Calculations on SmBi2O4Br [P4/mmm] (at 300 K) with r2SCAN yield a lattice thermal conductivity along the a axis within a single 100 nm grain of 6.7 W m-1 K-1, an intragranular κ_lat along the b axis (grain size 100 nm) of 6.7 W m-1 K-1 and a lattice thermal conductivity κ_L of an individual 100 nm crystallite along the c axis of 0.79 W m-1 K-1.
Calculations on mobile holes (h⁺) in strontium calcium antimonide (Sr2Ca3Sb4) [No. 14] with HSE06 + SOC yield a S (300 K, doping 1e+18 cm⁻³) of 504 uV/K, a S (300 K, doping 1e+19 cm⁻³) of 310 uV/K, a S (300 K, doping 1e+20 cm⁻³) of 143 uV/K and a S (300 K, doping 1e+21 cm⁻³) of 49 uV/K.